First-principles data

Calculations on K1 Nb1 O6 Te1 in P4₁ with DFT (r2SCAN) yield a density of 4.33 g/cm³, an energy above competing phases of -61 meV/atom and a cohesive energy of 4.99 eV/atom. With DFT (r2SCAN), we obtain for Ga2 Nb3 O8 in P6₃mc a density of 6.18 g/cm³, an energy above competing phases of 92 meV/atom, a cohesive energy of 6.05 eV/atom and a states at Fermi level of 0.28 per eV per atom. With DFT (r2SCAN), we obtain for Na5 O5 Sb1 in C2/c a density of 3.44 g/cm³, an energy above competing phases of -10 meV/atom and a cohesive energy of 3.72 eV/atom. With DFT (r2SCAN), we obtain for Hg3 Ni1 Pb1 in R-3m a density of 12.28 g/cm³, an energy above competing phases of 76 meV/atom, a cohesive energy of 1.70 eV/atom and a states at Fermi level of 0.57 per eV per atom.